Compound  Symmetry  Case  Method  Remark  Result
CrHfS2Te2  P2/m  2D sheet, 1 monolayer  DFT (LDA)  -  N(E) within ~0.2 eV of E_F 0.406 states/eV per atom; near-E_F spin polarization 53.60 %; maximum atom-resolved spin moment 2.376 μ_B
Zr5AlPb2  I4/mcm  (101) surface, 7.4 Å film  DFT (PBEsol)  -  N(E) within ~0.2 eV of E_F 1.157 states/eV per atom
(101)-oriented Ta5W surface  P4/mmm  d_slab = 12.4 Å  r2SCAN+SOC  -  N(E) within ~0.2 eV of E_F 1.064 states/eV per atom
(100)-oriented In2La4O surface  I4/mmm  d_slab = 4.9 Å  hybrid DFT (HSE06)  -  N(E) within ~0.2 eV of E_F 0.693 states/eV per atom
CuLa2Pd  Amm2  -  DFT (r2SCAN)  -  N(E) within ~0.2 eV of E_F 0.938 states/eV per atom; average Fermi velocity 3.531 10⁵ m/s
(100)-oriented Mo4NbW surface  Cmm2  d_slab = 6.3 Å  rev-vdW-DF2  -  N(E) within ~0.2 eV of E_F 1.049 states/eV per atom
(110)-oriented Al3Pt2Rh surface  P4/mmm  d_slab = 6.2 Å  r2SCAN+SOC  -  N(E) within ~0.2 eV of E_F 0.430 states/eV per atom
Ag3InMg2  P-3m1  -  DFT (r2SCAN)  -  N(E) within ~0.2 eV of E_F 0.226 states/eV per atom
CoNi2Se4  C2/m  (001) surface, 15.9 Å film  DFT (r2SCAN)  -  N(E) within ~0.2 eV of E_F 0.711 states/eV per atom
(10-10)-oriented C2Hf2NZr surface  P-3m1  d_slab = 5.6 Å  TASK  -  N(E) within ~0.2 eV of E_F 0.538 states/eV per atom
IrB  -  (11-20) film, about 14 Å thick, with Rh for the outermost Ir  DFT (LDA)  -  N(E) within ~0.2 eV of E_F 0.482 states/eV per atom
(110)-oriented AgSe5Sn4 surface  I4/m  d_slab = 19.6 Å  DFT (r2SCAN)  -  N(E) within ~0.2 eV of E_F 0.308 states/eV per atom
(100)-oriented NbSiY surface  P4/nmm  d_slab = 9.9 Å  DFT (r2SCAN)  -  N(E) within ~0.2 eV of E_F 0.963 states/eV per atom
V4Mo  R-3m  (0001) surface, 17.4 Å film  LDA (VWN)  -  N(E) within ~0.2 eV of E_F 1.521 states/eV per atom
LaMg8  -  (110)-oriented film, ~14 Å slab cut parallel to {100} of the cubic parent structure, with Cd occupying the outermost Mg sites  BEEF-vdW  -  N(E) within ~0.2 eV of E_F 0.526 states/eV per atom
(001)-oriented AsSU surface  P4/nmm  d_slab = 7.9 Å  TM  -  N(E) within ~0.2 eV of E_F 0.992 states/eV per atom; near-E_F spin polarization 80.02 %; maximum atom-resolved spin moment 2.356 μ_B
CSb2Ta2  R-3m  2D sheet, 3 ML  rVV10  -  N(E) within ~0.2 eV of E_F 0.436 states/eV per atom
Mg3RhAg2  P4/mmm  (101) surface, 9.1 Å film  hybrid DFT (HSE06)  -  N(E) within ~0.2 eV of E_F 0.340 states/eV per atom
hcp Ni  P63/mmc  (11-20) surface, 7.3 Å film  DFT (LDA)  -  N(E) within ~0.2 eV of E_F 1.847 states/eV per atom; near-E_F spin polarization -81.05 %; maximum atom-resolved spin moment 0.726 μ_B
(11-20)-oriented CHf2Pb MAX phase surface  -  d_slab = 8.3 Å  DFT (PBEsol)  -  N(E) within ~0.2 eV of E_F 0.477 states/eV per atom
InZr3  -  (0001)-oriented film, approximately 10 Å thick  v2-sregTM  -  N(E) within ~0.2 eV of E_F 1.532 states/eV per atom
(11-20)-oriented BaNi2Si surface  P63/mmc  d_slab = 10.0 Å  r2SCAN+rVV10  doubtful  N(E) within ~0.2 eV of E_F 0.700 states/eV per atom
Pt2Te  P63/mmc  -  hybrid DFT (HSE06)  -  N(E) within ~0.2 eV of E_F 0.397 states/eV per atom
(10-10)-oriented Ca3Sn surface  P63/mmc  d_slab = 12.3 Å  DFT (r2SCAN)  -  N(E) within ~0.2 eV of E_F 0.394 states/eV per atom
(11-20)-oriented PtSeTe surface  P3m1  d_slab = 5.9 Å  DFT (PBEsol)  -  N(E) within ~0.2 eV of E_F 0.365 states/eV per atom
Sr2AgGa  Amm2  (010) surface, 9.1 Å film  HISS  doubtful  N(E) within ~0.2 eV of E_F 0.557 states/eV per atom
Sc4SiZn3  R-3m  -  hybrid DFT (HSE06)  -  N(E) within ~0.2 eV of E_F 0.476 states/eV per atom
(110)-oriented MoSbTi2 surface  P4/mmm  d_slab = 12.0 Å  r2SCAN+SOC  -  N(E) within ~0.2 eV of E_F 0.818 states/eV per atom
(11-20)-oriented Cu2GaNi3 surface  P-3m1  d_slab = 7.9 Å  hybrid DFT (HSE06)  -  N(E) within ~0.2 eV of E_F 0.263 states/eV per atom
(010)-oriented GaGeLaZn2 surface  Imm2  d_slab = 6.4 Å  DFT (r2SCAN)  doubtful  N(E) within ~0.2 eV of E_F 0.528 states/eV per atom
Mg5In2Sn2  -  (001) film, about 12 Å thick (on the ordered crystal's own axes)  DFT (PBEsol)  doubtful  N(E) within ~0.2 eV of E_F 0.380 states/eV per atom
SrPtAuSn2  -  (100) film, about 9 Å thick (on the ordered crystal's own axes), with In for the outermost Sn  DFT (PBEsol)  doubtful  N(E) within ~0.2 eV of E_F 0.506 states/eV per atom